compound  space group  method  volume [Å³/atom]
Tl2NpF6  Cmcm  r²SCAN  17